formula; symmetry; functional; density [g/cm³]; energy relative to the most stable decomposition products [meV atom⁻¹]; cohesive energy E_c [eV atom⁻¹]; total DOS at the Fermi energy [per eV per atom]
C4W4Y; I4/m; DFT-r2SCAN; 12.85; 81; 7.57; 0.42